{"compound": "Si3Ge6C", "space_group": "R3m, No. 160", "method": "EV93", "DOS near EF (about ±0.2 eV) [states/eV per atom]": 0.059}
{"compound": "Ru2Ni", "space_group": "Pnma, No. 62", "system": "fixed Co2Ni cell", "method": "DFT (r2SCAN)", "computed band gap [eV]": 0.00}
{"compound": "Cd4Sn4S2Te5Se", "space_group": "P2/m, No. 10", "system": "fixed Pb4Sn4S2Te5Se cell", "method": "DFT (r2SCAN)", "mean NN distance [Å]": 3.077, "mean distance between the cadmium site and the 6 closest atoms [Å]": 3.057}
{"compound": "Ga5As2Sb3", "space_group": "I-4m2, No. 119", "system": "ε = +2.4% along [110], all other strain components zero", "method": "hybrid DFT (HSE06)", "computed band gap [eV]": 0.55}
{"compound": "ZrSc2Pt3In3", "space_group": "Amm2, No. 38", "method": "PET-OMAD-S (machine-learned potential)", "minimum optical phonon frequency ω_min at the Γ point (imaginary modes negative) [1/cm]": 74.71}
{"compound": "CdBe3S3Se", "space_group": "Pmm2, No. 25", "method": "hybrid DFT (HSE06)", "computed minimum direct energy gap [eV]": 3.654}
{"compound": "Mn7CuO8", "space_group": "P4/mmm, No. 123", "method": "DFT-PBEsol", "remark": "not the ground state", "minimum optical phonon frequency ω_min at the Γ point (imaginary modes negative) [1/cm]": 66.42}
{"compound": "Ru5Al6", "space_group": "Immm", "method": "r²SCAN+rVV10", "formation energy from the elements [eV/atom]": -0.61}
{"compound": "MgBe3SeTe3", "space_group": "Amm2, No. 38", "method": "hybrid DFT (HSE06)", "computed minimum direct energy gap [eV]": 2.247}
{"compound": "Ti7Bi", "space_group": "I4/mmm, No. 139", "system": "(110) plane strained biaxially by +3%", "method": "DFT (r2SCAN)", "unit-cell edge length a [Å]": 4.110, "c lattice constant [Å]": 18.00, "theoretical density [g cm⁻³]": 5.947, "mean NN distance [Å]": 2.843, "shortest Bi–neighbor distance in the first coordination shell [Å]": 2.842, "longest Bi–X distance (X = first-shell neighbor) [Å]": 3.161}
{"compound": "GeC2N4", "space_group": "Pn-3m", "method": "WC", "volume [Å³ per atom]": 24.0}
{"compound": "1T-NbS2", "space_group": "P-3m1, No. 164", "system": "at 1 GPa", "method": "HSE06+D3(BJ)", "volume [Å³ per atom]": 17.4}